Task: estimate the B2GP-PLYP-D3(BJ)//ωB97X-D3(BJ) result for the gas-phase dissociative electron attachment e⁻ + SiMe3(CF3) → SiMe3 + CF3⁻ (remark: not checked against measurements).
Answer: thermodynamic threshold (T = 0 K) 2.28 eV

Q: What does r2SCAN+rVV10 give for the removal of one surface atom as ZrBr4(g) on hydroxylated m-ZrO2(-111) (4.5 bridging OH nm⁻²) after exchange of 4.5 OH nm⁻² for Br (A = 1.33 nm² per surface cell) (remark: not checked against measurements; an upper bound)?
A: The minimum removal energy over the sites sampled, any ligands coming from the surface is 7.68 eV.

Task: estimate the LDA result for planar-constrained hexagonal h-Al0.83Sc0.17N with 12.5% of the cations replaced by Lu (unstressed, disorder represented by a single Al34Sc8Lu6N48 quasirandom cell) (remark: not checked against measurements).
Answer: E − E_wz 79.2 meV per formula unit

Task: estimate the PBEsol ΔSCF on r2SCAN+rVV10 geometries result for a Si atom (bonded to 3 H and N) of intact adsorbed SiH3(NEt2) on bare (110) face of RuAl (adsorbate coverage of 1.00 per nm²) (remark: its lab check passed, but had no case like this; at best metastable, as a reacted form is lower; the hole is probably overscreened in this small cell; a charge-transfer final state, so the main line may lie higher).
Answer: binding energy E_b of the silicon 2p3/2 level with respect to the Fermi energy after calibration to one experimental line 101.22 eV

Q: What does r2SCAN+rVV10 give for butanal adsorbed on Si(100)-(2×1), with one Cl on each dimer atom (molecularly adsorbed at 0.85 per nm²) (remark: at best metastable, as a reacted form is lower in r2SCAN+rVV10)?
A: The Bader charge on the adsorbate (net, positive for electron loss) is 0.00 e and the shift in the local vacuum level above the surface upon adsorption is -0.37 eV.

Q: What does HSE06 on r2SCAN geometries give for a Zn atom (neighbours O at 1.92, 1.97, 2.00 and 2.00 Å; nearest metal Ga at 3.08 Å; 4.64 Å from the defect) at an O vacancy (charge +1; the missing O was bonded to 1 Ga and 2 Zn; nearest metals Ga at 1.8 Å, Zn at 1.9 Å, Zn at 2.6 Å, Zn at 2.8 Å and Zn at 2.9 Å) in amorphous gallium-zinc oxide (1:5 Ga:Zn) (remark: not checked against measurements; a learned potential made the glass; the isotropic part lacks core polarization; this form is never the stable one in HSE06)?
A: The isotropic ⁶⁷Zn hyperfine coupling constant is 12.4 MHz, the principal ⁶⁷Zn HFCC (smallest in magnitude) is 11.6 MHz, the principal ⁶⁷Zn hyperfine coupling constant of intermediate magnitude is 11.8 MHz and the largest-magnitude principal component of the zinc-67 hyperfine interaction is 13.7 MHz.

Task: estimate the rev-vdW-DF2 result for CHOH adsorbed on Co/Si-terminated CoSi(100).
Answer: Bader charge on the adsorbate (net) -0.73 e, ΔΦ (after minus before adsorption) at one adsorbate per 1.17 nm² -0.07 eV and largest harmonic frequency of the adsorbed species 3300 cm-1

Task: estimate the LDA on PBEsol geometries result for a random distribution of silicon vacancies in titanium monosilicide [Pnma] (c = 6.2/100 per lattice site, or 12% relative to Si sites only).
Answer: density of states at the Fermi level 0.73 states/(eV atom)

Q: What does r2SCAN-D4//ωB97X-D3(BJ) give for the gas-phase ion-pair formation e⁻ + BCl(NMe2) → B(NMe2)⁺ + Cl⁻ + e⁻ (remark: not checked against measurements)?
A: The thermodynamic threshold (T = 0 K) is 8.59 eV.

Task: estimate the DD-PBE0 on HSE06 geometries result for interstitial Au in β-Si3N4 [P63/m] (charge -2, spin 1/2, about Cs symmetry, nucleus: N with 4 Si at 1.76 to 2.05 Å, 1.88 Å from the atom with the most spin) (remark: this charge is never the stable one).
Answer: ¹⁴N isotropic hyperfine coupling constant 32.9 MHz, b(¹⁴N) in A∥ = a + 2b 6.86 MHz, ¹⁴N nuclear quadrupole coupling constant -0.92 MHz and local spin population from Voronoi analysis 0.128 electrons

Q: What does r2SCAN+rVV10 give for one H2O molecule in vitreous Al2O3 (static geometry at the minimum-energy site of one simulation cell, centre 2.35 Å from the closest atom of the guest-free glass, closest contact H···O = 1.59 Å) (remark: a learned potential made the glass; bonds of the glass change; for the intact gas, which may also react with the glass)?
A: The maximum guest harmonic frequency in the frozen-host approximation is 3070 cm-1, the ω_harm of the guest (2nd highest mode, fixed host) is 2710 cm-1, the 3rd highest guest harmonic frequency in the frozen-host approximation is 1600 cm-1, the ω_harm of the guest (4th highest mode, fixed host) is 1040 cm-1, the ω_harm of the guest (5th highest mode, fixed host) is 980 cm-1 and the ω_harm of the guest (6th highest mode, fixed host) is 810 cm-1.

Q: What does optB88-vdW//rev-vdW-DF2 give for adsorbed TaH on Si-terminated TaSi2(10-12) (remark: the same calculation in rev-vdW-DF2 missed its lab check; the surface itself rearranges)?
A: The E_form (ref. Ta(s), H2(g)) is 0.33 eV.

Q: What does ωB97X-D3(BJ) give for gaseous MnI(CO)2 (name: dicarbonyliodomanganese)?
A: The ZPE is 0.408 eV, the min. harmonic vib. freq. is 41 cm-1 and the maximum harmonic wavenumber ν̃_max is 2201 cm-1.

Q: What does LAK on r2SCAN geometries give for an O atom (bonded to 2 In and 2 Zn; 2.58 Å from the defect) at interstitial H (charge -1; as H on metal; nearest metals Ga at 1.8 Å, In at 2.0 Å, Zn at 2.3 Å, Ga at 2.9 Å and In at 3.2 Å) in amorphous InGaZnO4 (remark: such values missed their lab check; a learned potential made the glass; usually not the lowest form at this charge; includes a lasting rearrangement of the glass)?
A: The ¹⁷O C_Q is 1.02 MHz.

Q: What does r2SCAN+rVV10 give for Pca2_1 ZrO2:(La,Y) with 6.25% La and 6.25% Y on the cation sublattice and 3.12% charge-compensating V_O on the O sublattice (unstressed, disorder represented by a single Zr28La2Y2O62 quasirandom cell) (remark: the polar phase is strongly distorted; linear only in small fields)?
A: The mean static dielectric constant at fixed strain is 31.0, the ε_aa(0) at fixed strain, a being the long axis is 22.6, the static dielectric constant along b at fixed strain is 27.9 and the ε_cc(0) at fixed strain, c being the polar axis is 42.6.

Q: What does harmonic transition-state theory on rev-vdW-DF2 give for the fragmentation of adsorbed SiH2Cl2 into adsorbed SiH2Cl and one chlorine adatom on the Si-terminated (111) face of C54 TiSi2 precovered with bromine at an areal density of 8.8 atoms/nm² (lateral cell area: 1.36 nm²) (remark: this method missed its lab check on clean surfaces' barriers; the surface itself rearranges; an adsorbed state may be short-lived; the layer has a lower arrangement that the search missed; counts from the reactant's rearranged layer; the top may be too high, as its layer is in a higher form than the reactant's; the search may have missed a lower arrangement of the layer; may include a further rebuilding of the surface; the layer is metastable; only an estimate, as no saddle converged)?
A: The log10 of the reverse rate constant in s⁻¹ at 300 °C, per site at unit coverages is -6.4.

Q: What does a collision-limit estimate on PBE0-D3(BJ) give for the gas-phase reaction SiCl3(NEtMe) → SiCl3 + NEtMe (remark: not checked against measurements)?
A: The common logarithm of an upper bound on the high-pressure-limit rate constant in s⁻¹ at 200 °C is -22.5, the common logarithm of an upper bound on the high-pressure-limit rate constant in s⁻¹ at 300 °C is -15.1 and the common logarithm of an upper bound on the high-pressure-limit rate constant in s⁻¹ at 400 °C is -9.9.

Q: What does optB88-vdW//rev-vdW-DF2 give for the reaction cyclo[C(CH2CH3)(O)CHCHCHCH]* → CH3CH2C(O)CHCHCHCH* on Rh(111) (remark: the same calculation in rev-vdW-DF2 missed its lab check)?
A: The activation energy (E_a) relative to the adsorbed reactant state is 0.62 eV.

Q: What does r²SCAN give for N at the Σ5 (001) twist boundary in body-centred cubic Mo (most stable interstitial site, solute coverage of 1 atom per 0.99 nm²) (remark: this method missed its lab check)?
A: The solute binding energy relative to an interstitial site in bulk Mo, negative if bound is -2.70 eV.

Q: What does HSE06 give for BNbNi [Cmcm] (r²SCAN meta-GGA geometry, axes labelled b, a, c from longest to shortest)?
A: The specific Sharvin conductance, (001) plane is 0.424 ×10¹⁵ S/m², the specific Sharvin conductance, (100) plane is 0.445 ×10¹⁵ S/m², the specific Sharvin conductance, (010) plane is 0.268 ×10¹⁵ S/m², the specific Sharvin conductance, (110) plane is 0.440 ×10¹⁵ S/m², the specific Sharvin conductance, (101) plane is 0.422 ×10¹⁵ S/m² and the specific Sharvin conductance, (011) plane is 0.417 ×10¹⁵ S/m².

Task: estimate the rev-vdW-DF2 result for the reaction CH3C(O)CHCCH2* → CH3C(CH)O* + CH2C* on Si-terminated NiSi2(111).
Answer: d_TS(C–C) of the breaking bond 2.31 Å, magnitude of the imaginary frequency at the transition state in the rigid-slab approximation 254 cm-1, net charge on the adsorbate at the saddle point (Bader partitioning) -2.60 e and ΔZPE‡ (forward) -0.07 eV

Task: estimate the r2SCAN+rVV10 result for (1,3-cyclohexadiene)(p-cymene)ruthenium adsorbed on a full inhibitor layer of (dimethylamino)trimethylsilane (bound by SiMe3(NMe2) + H* → SiC3H9* + C2H7N; 2.8 per nm²), less one molecule per cell, on a-SiO2 with an OH site density of 4.1 sites/nm² (slab cell with a surface area of 1.45 nm²) (remark: not checked against measurements; one patch of a glass that a learned potential made; the slab has a lower form).
Answer: molecular ΔE_ads (negative for binding) -0.90 eV

Task: estimate the BEEF-vdW on rescaled rev-vdW-DF2 geometries result for one gallium atom incorporated on the nickel sublattice of NiSi at 4.0 Å below the Ni/Si-terminated (111) face (cell edges b₀ < a₀ < c₀) (remark: the same calculation in rev-vdW-DF2 missed its lab check on pure metals).
Answer: Ga-for-Ni substitutional energy with μ(Ga) = E(GaH3, gas) − (3/2)E(H2, gas) and μ(Ni) = E(FM bulk Ni) per atom 0.94 eV

Q: What does PBEsol on rescaled r2SCAN geometries give for a free-standing 0.99 nm diameter [111] nanowire of Au [Fm-3m] (31 atoms per repeat) (remark: not checked against measurements)?
A: The E − E_bulk per atom at 0 K is 0.567 eV per atom and the excess energy per unit nominal surface area at 0 K is 1.30 J m-2.